Relaxed structures from a DFT study of Sn on Si's site at the C core of the Frank partial of vacancy type in SiC (P63mc)

They can include metastable forms and reference structures, such as a clean host or a free molecule. Learned potentials proposed many of the starting structures, and made any amorphous part.

The defect in the dipole's cell (C360Si359Sn), relaxed in r2SCAN:
720
Lattice="15.9459 -19.0004 0.0069 16.0182 19.0004 0.1043 0 0 12.3107" pbc="T T T"
Si 17.691 -13.534 0.041
C 17.71 -11.617 0.049
Si 15.936 -10.963 0.032
C 15.941 -9.07 0.037
Si 12.592 -3.367 0.049
Si 3.426 0.312 0.012
C 3.547 2.271 0.039
Si 21.255 -10.854 0.071
C 21.255 -8.973 0.068
Si 19.475 -8.418 0.059
Si 24.802 -8.034 0.073
C 19.49 -6.534 0.069
Si 15.997 -5.931 0.052
Si 21.244 -5.855 0.076
C 16.055 -4.062 0.074
C 21.263 -3.992 0.09
Si 17.814 -3.435 0.091
C 17.894 -1.563 0.124
C 12.751 -1.539 0.108
Si 11.051 -0.918 0.118
Si 16.157 -0.938 0.117
Si 21.366 -0.909 0.141
C 16.129 0.927 0.144
Si 14.392 1.541 0.134
C 8.954 2.834 0.121
Si 5.338 3.065 0.068
C 14.285 3.402 0.12
C 19.483 3.423 0.138
Si 10.72 3.73 0.118
Si 21.239 3.991 0.139
Si 16.025 4.055 0.123
C 5.337 4.976 0.059
C 10.676 5.593 0.103
Si 7.102 5.779 0.086
C 16.002 5.928 0.108
C 21.266 5.85 0.104
Si 12.45 6.368 0.103
Si 17.764 6.574 0.107
C 7.12 7.677 0.077
C 12.465 8.247 0.091
C 17.766 8.466 0.09
Si 10.659 8.683 0.085
Si 15.989 9.078 0.088
C 10.665 10.564 0.071
C 11.032 0.879 0.156
Si 9.219 0.967 0.206
Si 19.537 1.554 0.197
C 21.271 0.919 0.288
C 8.066 -3.404 1.335
Si 8.012 -5.279 1.427
Sn 6.153 0.448 1.419
C 25.251 0.464 1.358
C 16.75 -16.74 1.544
C 13.22 -14.039 1.531
C 9.726 -11.111 1.522
Si 13.283 -10.83 1.548
C 7.949 -8.409 1.494
Si 11.526 -8.172 1.529
C 11.55 -6.297 1.528
C 6.188 -5.68 1.486
Si 9.88 -3.089 1.534
C 2.609 -2.917 1.486
Si 4.434 -2.312 1.487
Si 24.232 -1.102 1.543
Si 0.734 0.332 1.521
Si 27.171 0.53 1.505
C 18.595 -14.169 1.585
Si 15.016 -13.483 1.553
Si 20.372 -13.451 1.615
C 15.037 -11.567 1.566
C 20.387 -11.54 1.61
Si 18.595 -10.969 1.593
C 18.599 -9.076 1.594
C 13.276 -8.942 1.552
C 23.927 -8.737 1.613
Si 16.832 -8.448 1.581
Si 22.122 -8.29 1.609
C 16.857 -6.563 1.592
C 22.125 -6.425 1.614
Si 13.363 -5.851 1.565
Si 18.62 -5.929 1.608
Si 23.872 -5.704 1.607
C 18.662 -4.058 1.627
C 13.436 -4.004 1.59
C 23.85 -3.885 1.602
Si 15.212 -3.426 1.615
Si 20.409 -3.398 1.635
Si 25.502 -2.974 1.6
C 29.103 -2.936 1.587
C 4.205 -0.411 1.566
C 30.855 -0.304 1.595
C 27.35 2.519 1.588
C 6.285 2.62 1.637
Si 2.626 2.907 1.571
Si 29.169 3.027 1.614
Si 23.866 3.799 1.583
C 8.028 5.256 1.633
C 23.922 5.642 1.595
C 13.362 5.833 1.644
C 18.632 5.933 1.649
Si 25.744 5.996 1.614
Si 9.772 6.107 1.639
Si 15.119 6.534 1.644
Si 20.408 6.51 1.64
C 9.796 7.987 1.627
Si 7.98 8.388 1.618
C 15.12 8.42 1.631
C 20.414 8.391 1.622
Si 23.989 8.709 1.609
Si 13.327 8.938 1.627
Si 18.654 9.082 1.626
C 13.32 10.838 1.613
C 18.646 10.982 1.613
Si 11.513 11.298 1.609
Si 22.21 11.41 1.606
Si 16.859 11.633 1.612
C 11.498 13.213 1.599
C 16.841 13.551 1.601
Si 13.219 14.086 1.595
Si 18.639 14.171 1.599
Si 14.96 16.755 1.59
C 15.314 -1.561 1.651
C 20.502 -1.539 1.672
C 10.082 -1.259 1.674
Si 13.592 -0.934 1.651
Si 18.745 -0.934 1.67
C 13.574 0.911 1.671
C 18.695 0.93 1.723
Si 11.833 1.485 1.682
Si 16.958 1.561 1.688
C 11.667 3.302 1.657
Si 8.026 3.367 1.653
C 16.887 3.438 1.666
C 22.08 3.361 1.683
Si 13.402 3.981 1.657
Si 18.633 4.057 1.672
C 8.858 -0.267 1.815
Si 22.161 1.517 1.867
C 7.577 -0.84 2.226
Si 7.266 -2.575 2.848
Si 24.468 1.276 2.841
Si 8.86 -7.883 3.03
C 8.867 -6.001 2.993
Si 5.34 -4.937 3.025
C 5.384 -2.976 3
C 14.017 -16.69 3.05
Si 15.846 -16.087 3.079
C 15.895 -14.162 3.094
Si 17.691 -13.533 3.12
Si 12.37 -13.302 3.069
C 17.709 -11.617 3.127
C 12.38 -11.392 3.083
Si 15.936 -10.962 3.11
Si 10.635 -10.585 3.064
C 15.941 -9.07 3.115
C 21.255 -8.973 3.146
C 10.611 -8.702 3.064
Si 14.186 -8.374 3.097
Si 19.475 -8.417 3.137
C 14.216 -6.5 3.106
C 19.49 -6.534 3.146
C 24.805 -6.165 3.146
Si 15.997 -5.931 3.13
Si 10.693 -5.616 3.063
Si 26.525 -5.268 3.144
C 10.766 -3.76 3.083
Si 12.594 -3.368 3.129
Si 22.998 -3.311 3.139
C 26.494 -3.34 3.138
Si 28.153 -2.335 3.121
C 23.161 -1.416 3.112
C 1.642 -0.311 3.075
C 28.039 -0.272 3.07
Si 3.468 0.322 3.111
Si 29.928 0.356 3.123
C 3.548 2.272 3.111
C 24.684 3.092 3.103
Si 26.53 3.322 3.133
Si 23.065 6.325 3.143
C 23.071 8.195 3.147
C 21.309 10.844 3.147
Si 14.176 11.551 3.15
C 14.149 13.492 3.137
C 19.545 13.518 3.138
Si 15.931 14.189 3.138
C 15.893 16.118 3.131
Si 17.715 16.758 3.138
Si 21.255 -10.853 3.152
Si 24.802 -8.034 3.151
Si 21.244 -5.855 3.154
C 16.055 -4.062 3.153
C 21.263 -3.992 3.168
Si 17.813 -3.435 3.169
C 17.894 -1.563 3.203
C 12.762 -1.541 3.191
Si 11.067 -0.912 3.2
Si 16.156 -0.939 3.196
Si 21.366 -0.909 3.218
C 11.073 0.887 3.23
C 16.127 0.927 3.223
Si 14.39 1.541 3.213
C 8.969 2.846 3.192
Si 5.341 3.038 3.172
C 14.284 3.401 3.199
C 19.483 3.423 3.216
Si 10.726 3.735 3.195
Si 21.239 3.991 3.217
Si 16.024 4.054 3.201
C 5.336 4.968 3.164
C 26.59 5.241 3.153
C 10.679 5.595 3.18
Si 7.098 5.777 3.17
C 16.002 5.928 3.186
C 21.266 5.85 3.182
Si 12.451 6.369 3.182
Si 17.764 6.574 3.185
C 7.119 7.677 3.158
C 12.465 8.248 3.169
C 17.766 8.467 3.168
Si 10.659 8.684 3.164
Si 21.32 8.955 3.157
Si 15.99 9.079 3.168
C 10.665 10.564 3.15
C 15.976 10.981 3.155
Si 19.547 11.595 3.15
Si 9.27 0.999 3.293
Si 19.537 1.554 3.275
C 21.271 0.919 3.365
C 8.069 -3.429 4.422
C 25.25 0.465 4.436
Si 8.013 -5.288 4.518
C 16.748 -16.739 4.621
C 13.22 -14.039 4.608
Si 15.016 -13.483 4.631
C 15.037 -11.567 4.643
C 9.726 -11.111 4.6
Si 13.282 -10.83 4.626
C 13.275 -8.942 4.63
C 7.95 -8.407 4.573
Si 11.525 -8.171 4.608
C 11.549 -6.296 4.608
Si 13.362 -5.851 4.644
C 6.187 -5.682 4.564
Si 9.873 -3.078 4.61
C 2.637 -2.882 4.563
Si 4.48 -2.273 4.555
Si 24.232 -1.101 4.621
C 4.41 -0.316 4.643
Si 0.726 0.334 4.596
Si 27.17 0.531 4.583
Si 2.624 2.907 4.644
C 18.592 -14.169 4.663
Si 20.368 -13.445 4.694
C 20.384 -11.536 4.691
Si 18.593 -10.967 4.671
C 18.598 -9.075 4.672
C 23.928 -8.738 4.691
Si 16.831 -8.448 4.659
Si 22.122 -8.29 4.687
C 16.857 -6.563 4.67
C 22.125 -6.425 4.691
Si 18.62 -5.929 4.686
Si 23.872 -5.704 4.685
C 18.662 -4.058 4.705
C 13.436 -4.004 4.671
C 23.85 -3.885 4.68
Si 15.212 -3.426 4.694
Si 20.409 -3.398 4.713
Si 25.502 -2.974 4.678
C 29.103 -2.935 4.666
C 15.314 -1.561 4.733
C 20.503 -1.539 4.75
C 10.054 -1.238 4.737
Si 13.591 -0.933 4.734
Si 18.746 -0.934 4.748
C 30.85 -0.303 4.674
C 6.285 2.417 4.701
C 27.349 2.519 4.666
Si 29.169 3.027 4.692
Si 8.013 3.318 4.725
C 11.667 3.303 4.739
C 16.888 3.438 4.744
Si 23.865 3.799 4.66
Si 13.402 3.981 4.736
Si 18.633 4.058 4.75
C 8.015 5.225 4.71
C 23.922 5.642 4.672
C 13.363 5.833 4.723
C 18.633 5.933 4.727
Si 25.744 5.996 4.691
Si 9.767 6.096 4.716
Si 15.119 6.534 4.723
Si 20.408 6.51 4.718
C 9.793 7.98 4.704
Si 7.98 8.387 4.696
C 15.12 8.42 4.709
C 20.414 8.392 4.701
Si 23.989 8.71 4.687
Si 13.327 8.938 4.706
Si 18.655 9.083 4.704
C 13.32 10.838 4.691
C 18.647 10.984 4.692
Si 11.513 11.299 4.687
Si 22.209 11.41 4.684
Si 16.864 11.639 4.69
C 11.499 13.213 4.677
C 16.851 13.563 4.678
Si 13.219 14.087 4.673
Si 18.654 14.189 4.676
Si 14.96 16.756 4.667
C 8.848 -0.179 4.811
C 13.576 0.912 4.757
C 18.696 0.93 4.801
Si 11.836 1.487 4.769
Si 16.959 1.562 4.767
C 22.08 3.361 4.761
C 7.491 -0.738 4.895
Si 22.161 1.517 4.945
Si 6.11 0.482 5.096
Si 7.254 -2.529 5.87
Si 24.467 1.276 5.919
C 14.017 -16.689 6.128
Si 12.37 -13.302 6.146
Si 10.634 -10.585 6.142
C 10.611 -8.702 6.142
Si 8.86 -7.883 6.112
C 8.867 -6.002 6.077
Si 10.69 -5.611 6.141
Si 5.345 -4.929 6.1
C 5.388 -2.962 6.072
C 1.649 -0.31 6.134
C 28.039 -0.271 6.149
Si 15.846 -16.086 6.157
C 15.894 -14.162 6.173
Si 17.689 -13.534 6.197
C 17.708 -11.617 6.205
C 12.38 -11.392 6.16
Si 15.935 -10.963 6.187
Si 21.256 -10.855 6.23
C 15.941 -9.071 6.192
C 21.256 -8.974 6.224
Si 14.186 -8.374 6.175
Si 19.476 -8.418 6.215
Si 24.802 -8.035 6.229
C 14.217 -6.5 6.184
C 19.49 -6.534 6.224
C 24.805 -6.165 6.224
Si 15.997 -5.931 6.208
Si 21.244 -5.855 6.232
Si 26.525 -5.267 6.222
C 16.056 -4.063 6.231
C 21.263 -3.992 6.245
C 10.76 -3.751 6.159
Si 12.588 -3.365 6.207
Si 17.814 -3.435 6.247
Si 22.998 -3.311 6.217
C 26.494 -3.339 6.216
Si 28.153 -2.334 6.199
C 23.161 -1.416 6.19
Si 3.461 0.327 6.172
Si 29.93 0.357 6.202
C 3.543 2.275 6.189
Si 5.341 3.027 6.232
C 24.684 3.092 6.181
Si 26.529 3.322 6.21
C 5.341 4.952 6.226
C 26.59 5.241 6.23
Si 7.1 5.768 6.244
Si 23.065 6.325 6.221
C 7.12 7.67 6.234
C 12.464 8.247 6.247
C 23.071 8.195 6.224
C 17.766 8.467 6.246
Si 10.657 8.68 6.241
Si 21.32 8.956 6.236
Si 15.99 9.08 6.245
C 10.664 10.562 6.227
C 21.309 10.846 6.226
C 15.977 10.984 6.231
Si 14.178 11.552 6.227
Si 19.549 11.599 6.227
C 14.151 13.494 6.214
C 19.549 13.525 6.215
Si 15.934 14.192 6.215
C 15.898 16.121 6.206
Si 17.722 16.761 6.212
C 17.895 -1.563 6.281
C 12.743 -1.537 6.269
Si 11.039 -0.912 6.277
Si 16.158 -0.938 6.275
Si 21.366 -0.909 6.296
C 11.042 0.885 6.311
C 16.131 0.927 6.302
Si 14.395 1.542 6.293
C 8.956 2.836 6.271
C 14.286 3.402 6.277
C 19.483 3.423 6.294
Si 10.718 3.73 6.273
Si 21.239 3.992 6.294
Si 16.025 4.055 6.28
C 10.675 5.592 6.258
C 16.003 5.928 6.264
C 21.266 5.851 6.26
Si 12.449 6.367 6.259
Si 17.764 6.574 6.263
C 21.271 0.919 6.443
Si 9.227 0.978 6.351
Si 19.536 1.554 6.353
C 8.055 -3.383 7.497
Si 6.106 0.455 7.513
C 25.25 0.465 7.513
C 6.188 -5.674 7.641
Si 8.008 -5.263 7.59
C 2.635 -2.884 7.64
Si 4.473 -2.271 7.634
C 16.75 -16.738 7.699
C 18.593 -14.17 7.74
C 13.219 -14.038 7.686
Si 15.015 -13.482 7.709
C 15.036 -11.567 7.721
C 9.725 -11.111 7.678
Si 18.596 -10.971 7.748
Si 13.282 -10.829 7.703
C 18.6 -9.078 7.749
C 13.275 -8.942 7.708
C 7.948 -8.408 7.651
Si 16.833 -8.449 7.737
Si 11.526 -8.17 7.685
C 16.858 -6.564 7.747
C 11.55 -6.295 7.684
Si 13.363 -5.851 7.72
C 13.435 -4.003 7.746
Si 9.863 -3.073 7.69
C 29.106 -2.934 7.743
Si 24.232 -1.101 7.699
C 4.369 -0.324 7.715
C 30.86 -0.302 7.75
Si 0.743 0.335 7.674
Si 27.169 0.531 7.66
C 27.349 2.519 7.744
Si 2.625 2.908 7.724
Si 23.865 3.799 7.738
C 23.922 5.642 7.75
Si 13.221 14.088 7.75
Si 14.965 16.758 7.744
Si 20.374 -13.46 7.769
C 20.388 -11.546 7.766
C 23.927 -8.74 7.768
Si 22.123 -8.29 7.765
C 22.126 -6.425 7.769
Si 18.621 -5.929 7.763
Si 23.872 -5.704 7.762
C 18.662 -4.058 7.783
C 23.85 -3.885 7.757
Si 15.211 -3.426 7.771
Si 20.409 -3.398 7.79
Si 25.502 -2.974 7.756
C 15.31 -1.561 7.808
C 20.503 -1.539 7.828
C 10.024 -1.236 7.823
Si 13.587 -0.932 7.807
Si 18.746 -0.934 7.826
C 13.572 0.913 7.83
Si 11.83 1.486 7.839
Si 16.959 1.562 7.845
C 6.273 2.426 7.784
Si 29.168 3.028 7.77
Si 8.005 3.315 7.803
C 11.665 3.303 7.814
C 16.888 3.438 7.822
C 22.08 3.361 7.838
Si 13.4 3.981 7.813
Si 18.634 4.058 7.828
C 8.014 5.223 7.788
C 13.362 5.832 7.8
C 18.633 5.933 7.805
Si 25.744 5.996 7.769
Si 9.765 6.094 7.794
Si 15.118 6.534 7.8
Si 20.408 6.51 7.796
C 9.793 7.978 7.782
Si 7.979 8.384 7.773
C 15.12 8.421 7.786
C 20.414 8.392 7.778
Si 23.988 8.71 7.764
Si 13.327 8.938 7.783
Si 18.655 9.085 7.781
C 13.321 10.839 7.768
C 18.648 10.986 7.769
Si 11.513 11.298 7.764
Si 22.21 11.415 7.762
Si 16.864 11.64 7.767
C 11.499 13.213 7.754
C 16.851 13.563 7.756
Si 18.653 14.19 7.753
C 8.791 -0.2 7.915
C 18.696 0.93 7.879
Si 22.161 1.517 8.023
C 7.429 -0.72 8.156
Si 7.235 -2.483 8.964
Si 24.467 1.276 8.997
C 8.866 -5.999 9.147
C 14.018 -16.689 9.205
Si 15.846 -16.086 9.234
C 15.895 -14.162 9.249
Si 12.37 -13.302 9.224
C 12.38 -11.392 9.238
Si 10.634 -10.585 9.219
C 10.61 -8.701 9.218
Si 8.859 -7.881 9.185
Si 10.691 -5.612 9.216
Si 5.344 -4.925 9.178
C 10.76 -3.753 9.233
C 5.38 -2.962 9.153
C 1.668 -0.307 9.216
C 28.039 -0.271 9.224
Si 3.5 0.336 9.248
Si 17.69 -13.534 9.274
C 17.708 -11.618 9.282
Si 15.935 -10.963 9.265
Si 21.257 -10.855 9.304
C 15.941 -9.071 9.27
C 21.256 -8.974 9.3
Si 14.186 -8.374 9.252
Si 19.476 -8.419 9.292
Si 24.802 -8.035 9.306
C 14.217 -6.5 9.261
C 19.49 -6.535 9.302
C 24.805 -6.165 9.301
Si 15.997 -5.931 9.285
Si 21.244 -5.856 9.309
Si 26.525 -5.267 9.299
C 16.056 -4.062 9.308
C 21.263 -3.992 9.323
Si 12.589 -3.365 9.282
Si 17.814 -3.435 9.324
Si 22.998 -3.311 9.294
C 26.494 -3.339 9.293
Si 28.153 -2.334 9.275
C 12.742 -1.536 9.341
C 23.162 -1.416 9.268
Si 11.04 -0.911 9.347
Si 29.929 0.357 9.276
C 3.546 2.275 9.268
C 8.96 2.841 9.349
Si 5.345 2.999 9.305
C 24.684 3.092 9.258
Si 26.53 3.322 9.288
Si 10.719 3.732 9.35
C 5.342 4.94 9.305
C 26.59 5.241 9.308
C 10.675 5.592 9.335
Si 7.098 5.764 9.321
C 16.002 5.928 9.341
C 21.266 5.85 9.337
Si 23.065 6.324 9.298
Si 12.449 6.368 9.336
Si 17.764 6.574 9.34
C 7.12 7.669 9.312
C 12.464 8.247 9.324
C 23.07 8.194 9.302
C 17.766 8.467 9.323
Si 10.657 8.68 9.319
Si 21.32 8.957 9.313
Si 15.99 9.08 9.322
C 10.664 10.562 9.304
C 21.309 10.847 9.302
C 15.977 10.984 9.308
Si 14.178 11.552 9.304
Si 19.549 11.599 9.305
C 14.151 13.494 9.291
C 19.549 13.525 9.293
Si 15.935 14.193 9.292
C 15.9 16.122 9.284
Si 17.725 16.765 9.29
C 17.894 -1.563 9.357
Si 16.156 -0.938 9.351
Si 21.366 -0.909 9.374
C 11.048 0.887 9.38
C 16.126 0.928 9.379
Si 9.24 0.993 9.424
Si 14.388 1.542 9.37
Si 19.537 1.554 9.43
C 14.284 3.402 9.354
C 19.483 3.423 9.371
Si 21.239 3.992 9.372
Si 16.024 4.055 9.357
C 21.272 0.919 9.521
C 8.064 -3.415 10.559
C 25.251 0.465 10.591
C 7.948 -8.408 10.727
C 6.186 -5.679 10.718
Si 8.012 -5.281 10.664
C 2.634 -2.883 10.72
Si 4.473 -2.275 10.708
Si 0.728 0.333 10.74
Si 27.171 0.531 10.738
C 16.75 -16.739 10.775
C 18.593 -14.17 10.817
C 13.22 -14.039 10.764
Si 15.016 -13.483 10.786
Si 20.369 -13.447 10.834
C 15.037 -11.567 10.799
C 20.385 -11.538 10.838
C 9.726 -11.111 10.755
Si 18.594 -10.968 10.824
Si 13.282 -10.83 10.781
C 18.598 -9.076 10.827
C 13.275 -8.942 10.785
C 23.928 -8.738 10.845
Si 16.832 -8.448 10.814
Si 22.122 -8.29 10.842
Si 11.526 -8.171 10.761
C 16.857 -6.563 10.824
C 22.125 -6.425 10.847
C 11.55 -6.296 10.759
Si 13.363 -5.851 10.797
Si 18.62 -5.929 10.841
Si 23.872 -5.704 10.84
C 13.436 -4.003 10.822
C 23.85 -3.885 10.835
Si 15.211 -3.426 10.847
Si 9.869 -3.081 10.764
Si 25.502 -2.974 10.833
C 29.104 -2.935 10.819
Si 24.232 -1.101 10.776
C 4.399 -0.318 10.793
C 30.852 -0.303 10.821
C 6.281 2.417 10.849
C 27.35 2.519 10.821
Si 2.626 2.907 10.801
Si 29.169 3.027 10.847
Si 23.866 3.799 10.816
C 23.922 5.642 10.828
Si 25.744 5.996 10.847
Si 7.98 8.386 10.849
Si 23.989 8.71 10.841
C 13.32 10.838 10.845
C 18.647 10.984 10.845
Si 11.513 11.298 10.841
Si 22.209 11.412 10.839
Si 16.864 11.638 10.845
C 11.499 13.213 10.831
C 16.85 13.562 10.834
Si 13.219 14.087 10.827
Si 18.653 14.188 10.831
Si 14.961 16.756 10.82
C 18.662 -4.058 10.86
Si 20.409 -3.398 10.868
C 15.31 -1.56 10.883
C 20.503 -1.539 10.905
C 10.046 -1.243 10.898
Si 13.586 -0.933 10.882
Si 18.746 -0.934 10.903
C 8.831 -0.206 10.95
C 13.566 0.913 10.909
Si 11.821 1.483 10.919
Si 16.959 1.562 10.921
Si 8.013 3.317 10.881
C 11.663 3.3 10.893
C 16.888 3.438 10.899
C 22.081 3.361 10.916
Si 13.399 3.979 10.891
Si 18.634 4.058 10.905
C 8.015 5.223 10.866
C 13.361 5.831 10.877
C 18.633 5.933 10.882
Si 9.767 6.095 10.871
Si 15.118 6.533 10.877
Si 20.408 6.51 10.873
C 9.793 7.979 10.86
C 15.12 8.42 10.863
C 20.414 8.392 10.855
Si 13.327 8.938 10.86
Si 18.655 9.083 10.858
C 18.696 0.93 10.956
C 7.478 -0.751 11.075
Si 22.161 1.517 11.1
Si 6.1 0.482 11.151
Si 7.246 -2.569 12.014
Si 24.468 1.276 12.074
C 8.869 -6.006 12.224
C 5.378 -2.969 12.23
C 14.018 -16.69 12.283
Si 15.847 -16.088 12.311
C 15.896 -14.163 12.327
Si 12.37 -13.302 12.302
C 12.38 -11.393 12.316
Si 10.635 -10.586 12.297
C 10.612 -8.703 12.296
Si 14.186 -8.374 12.33
Si 8.861 -7.885 12.263
C 14.217 -6.5 12.338
Si 10.692 -5.616 12.293
Si 5.34 -4.939 12.257
C 10.765 -3.758 12.309
C 23.161 -1.416 12.345
C 1.625 -0.317 12.279
C 28.041 -0.271 12.303
C 24.684 3.092 12.336
C 24.805 -6.165 12.378
Si 26.525 -5.268 12.376
Si 22.998 -3.311 12.372
C 26.494 -3.34 12.371
Si 28.153 -2.335 12.353
Si 29.931 0.357 12.355
Si 26.53 3.322 12.366
C 26.59 5.241 12.386
Si 23.065 6.324 12.376
C 23.071 8.195 12.379
Si 21.32 8.955 12.39
C 21.309 10.845 12.38
C 15.976 10.981 12.385
Si 14.176 11.551 12.382
Si 19.547 11.595 12.382
C 14.148 13.491 12.368
C 19.545 13.519 12.371
Si 15.93 14.187 12.37
C 15.891 16.116 12.361
Si 17.711 16.752 12.367
